Simulation summary

| formula | space group | theory | calculated band gap [eV] |
|---|---|---|---|
| BaMg4Si2 | P42/mnm | r2SCAN | 0.0 |
| SrThB<sub>2</sub>O<sub>6</sub> | #31 | HSE06 | 6.6 |
| Al<sub>12</sub>Hf<sub>35</sub>N<sub>25</sub> (aluminum hafnium nitride) | #12 | r2SCAN | 0.0 |
| NaLiAl<sub>2</sub>Te<sub>4</sub> (sodium lithium aluminum telluride) | #82 | r2SCAN+rVV10 | 2.8 |
| TlZnO<sub>5</sub>As | #58 | r2SCAN | 1.1 |
| Ta4Mo3S14 | R3 | r2SCAN | 0.0 |
| LaAsS | Pnma | r2SCANh | 0.9 |
| CaSn<sub>2</sub>O<sub>4</sub> (calcium tin oxide) | #74 | HSE06 | 2.4 |